Calculated properties

## Cu(acac)2 adsorbed on Cu(111), acac: acetylacetonate
rev-vdW-DF2 results
remark: this method missed its lab check on binding energies
harmonic-oscillator adsorption free energy at 10 Pa, 200 °C: -0.19 eV
harmonic-oscillator adsorption free energy at 10 Pa, 300 °C: 0.09 eV
harmonic-oscillator adsorption free energy at 10 Pa, 400 °C: 0.37 eV

## CH3NCH2 surface species on a TaSi2(10-12) slab with silicon termination
rev-vdW-DF2 results
remark: this method missed its lab check on binding energies
harmonic-oscillator adsorption free energy at 10 Pa, 200 °C: -0.52 eV
harmonic-oscillator adsorption free energy at 10 Pa, 300 °C: -0.24 eV
harmonic-oscillator adsorption free energy at 10 Pa, 400 °C: 0.04 eV

## AlBr2Cl surface species on an Al3Ti(110) slab with aluminum termination
rev-vdW-DF2 results
remark: this method missed its lab check on binding energies
harmonic-oscillator adsorption free energy at 10 Pa, 200 °C: -0.83 eV
harmonic-oscillator adsorption free energy at 10 Pa, 300 °C: -0.57 eV
harmonic-oscillator adsorption free energy at 10 Pa, 400 °C: -0.31 eV

## SiF2I2 surface species on a CoSi2(111) slab with silicon termination
optB88-vdW//rev-vdW-DF2 results
remark: the same calculation in rev-vdW-DF2 missed its lab check on binding energies
harmonic-oscillator adsorption free energy at 10 Pa, 200 °C: 0.73 eV
harmonic-oscillator adsorption free energy at 10 Pa, 300 °C: 0.99 eV
harmonic-oscillator adsorption free energy at 10 Pa, 400 °C: 1.25 eV

## Mo2N(001) slab (β phase, Mo/N termination) with MoCl3 adsorbed
optB88-vdW//rev-vdW-DF2 results
remark: the same calculation in rev-vdW-DF2 missed its lab check on binding energies; some starts fell apart, so it may be short-lived
harmonic-oscillator adsorption free energy at 10 Pa, 200 °C: -3.81 eV
harmonic-oscillator adsorption free energy at 10 Pa, 300 °C: -3.52 eV
harmonic-oscillator adsorption free energy at 10 Pa, 400 °C: -3.22 eV

## MoOI4 adsorbed on the Si-terminated (10-11) surface of hexagonal MoSi2
RPBE//rev-vdW-DF2 results
remark: the same calculation in rev-vdW-DF2 missed its lab check on binding energies
harmonic-oscillator adsorption free energy at 10 Pa, 200 °C: -0.30 eV
harmonic-oscillator adsorption free energy at 10 Pa, 300 °C: 0.00 eV
harmonic-oscillator adsorption free energy at 10 Pa, 400 °C: 0.30 eV

## N2 adsorbed on Rh(111)
r²SCAN+rVV10//rev-vdW-DF2 results
remark: the same calculation in rev-vdW-DF2 missed its lab check on binding energies; the slab's lower magnetic state isn't used
harmonic-oscillator adsorption free energy at 10 Pa, 200 °C: 0.34 eV
harmonic-oscillator adsorption free energy at 10 Pa, 300 °C: 0.56 eV
harmonic-oscillator adsorption free energy at 10 Pa, 400 °C: 0.77 eV

## CH3CH2CH2CH3 surface species on a NbSi2(10-12) slab with silicon termination
rev-vdW-DF2 results
remark: this method missed its lab check on binding energies
harmonic-oscillator adsorption free energy at 10 Pa, 200 °C: 0.71 eV
harmonic-oscillator adsorption free energy at 10 Pa, 300 °C: 0.93 eV
harmonic-oscillator adsorption free energy at 10 Pa, 400 °C: 1.15 eV